Computed values

At the a collision-limit estimate on ωB97M(2)//PBE0-D3(BJ) level, the gas-phase reaction Pd(CO)4 → Pd(CO)3 + CO (remark: not checked against measurements; at the collision or kT/h limit) shows a log10 of an upper bound on the high-pressure rate constant in s⁻¹ (300 °C) of 13.1.
At the r²SCAN level, Si migration by the vacancy mechanism in TaC (space group Fm-3m) (on C's site, paired with a vacancy of C) (remark: not checked against measurements; activation energies built on it missed their lab check) shows a migration barrier (in all three dimensions) of 3.30 eV and a top of the highest hop in which the guest moves (above the lowest guest-vacancy pair) of 3.30 eV.
According to HSE06-D3(BJ)//r²SCAN+rVV10, the reaction Sn(HCOO)3* + HCOOH(g) → Sn(HCOO)4* + H* (on O) at a top Sn atom (originally bonded to 5 O) on pristine rutile SnO2(110) (1.29 nm² supercell) (remark: not checked against measurements; a state may be metastable; sensitive to the slab's thickness; the last uptake includes an O atom's return to its site) has a reaction energy of the ligand's uptake of 0.03 eV.
At the r²SCAN+rVV10 level, the reaction Sr* + 2 F* + Zn(C2H5)2(g) → Sr vacancy + SrF(C2H5)(g) + ZnF(C2H5)(g) at a top Sr atom (originally bonded to 7 F) on (111)-oriented SrF2 surface (1.29 nm² supercell) (remark: this method missed its lab check on which materials etch) shows an overall reaction energy per atom removed of 8.38 eV.
According to transition-state theory on optB88-vdW//r²SCAN+rVV10, the reaction N-[C4H8O]* + Hf(NEtMe)4 → N-Hf(NEtMe)3* + [C4H8O]NEtMe* (Hf(NEtMe)4 = tetrakis(ethylmethylamido)hafnium) at a full inhibitor layer of butanal (bound by butanal → C4H8O*; 0.9 per nm²) on amorphous Si3N4 with 4.3 NH2 and 4.3 NH per 100 Å² of surface (1.16 nm² supercell, gas pressure 10 Pa) (remark: not checked against measurements; an unconfirmed saddle; crowded by its periodic images; its edge-sharing tetrahedra may be unusually reactive; one patch of a glass that a learned potential made; the slab has a lower form; with estimated vibrations) has a log10 of the rate constant of the reaction from the adsorbed state in s⁻¹ (250 °C) of -13.3.
According to RPBE//rev-vdW-DF2, the reaction SiC* → C* + Si* on Si-terminated PtSi(011) (axes b < a < c) has an activation barrier from the adsorbed reactant of 1.11 eV.
At the ωB97M-V//ωB97X-D3(BJ) level, gaseous Mo(acac) (name: (acetylacetonato)molybdenum) (remark: not checked against measurements; a ground state's spin is unsure; spin-contaminated) shows a vertical electron affinity of 0.35 eV, an adiabatic electron affinity of 0.71 eV and an anion vertical detachment energy of 0.93 eV.
At the rev-vdW-DF2 level, the reaction TiCl2* + H* → TiCl* + HCl* on Si-terminated C49-TiSi2(021) (axes a < c < b) (remark: this method missed its lab check; only an estimate, as no saddle converged) shows an activation barrier from the separately adsorbed reactants of 1.44 eV.